First-principles data

Within r²SCAN molecular dynamics, the recoil ejection of O from the surface of rearranged form of fluorinated wurtzite ZnO(10-10), with F (θ = 25° from the outward normal, φ random over open azimuths, O with 3 O-Zn surface bonds sitting 1.73 Å beneath the highest atom, E_R = 7.681 eV, 1.34 nm² cell, T = 0 K, one trajectory) is found to have an outward normal displacement of O at t = 6.72 fs of 0.57 Å, an outward normal displacement of O at t = 13.41 fs of 1.05 Å, an outward normal displacement of O at t = 22.23 fs of 1.51 Å, an outward normal displacement of O at t = 35.85 fs of 2.01 Å, an outward normal displacement of O at t = 55.68 fs of 2.52 Å and an outward normal displacement of O at t = 81.44 fs of 3.04 Å.